Computed values

* TlCu<sub>2</sub>TaS<sub>4</sub> [Ama2], (001) in-plane biaxial strain of +1.2%: GGA-PBEsol maximum first-shell Tl–neighbour separation r<sub>max</sub> 3.083 Å, lattice strain perpendicular to the (001) planes -0.075 %
* MgV2O4 [Imma], +3% shear strain between [100] and [001]: GGA-PBE magnetization M 0.6 μB per atom
* RuCo<sub>2</sub>NiSi<sub>8</sub> [R3m]: WC calculated E<sub>g</sub> 0.0 eV
* ScCu<sub>2</sub>InO<sub>4</sub> [P-3m1], (0001)-plane biaxial strain: -3%, cell clamped out of plane: GGA-PBE (remark: doubtful) harmonic mean of the directional hole effective masses 1.276 m0, strain energy per atom 21.32 meV per atom
* GaAlBP<sub>3</sub> [P3m1]: r²SCAN calculated E<sub>g</sub> 1.3 eV
* Ca2CuO2Br2, sheet: PET-OMAD-S (machine-learned potential) (remark: without LO-TO splitting) highest phonon wavenumber at q = 0 (without LO–TO splitting) 622 cm-1
* Si2C [P-3m1]: GGA-PBE unit cell dimension a 3.541 Å, cell length c 8.513 Å, density ρ 2.449 g/cc, mean nearest-neighbour distance 2.006 Å
* ZrRu<sub>2</sub>N<sub>3</sub> [I4/mmm]: GGA-PBEsol magnetization M 0.2 μB per atom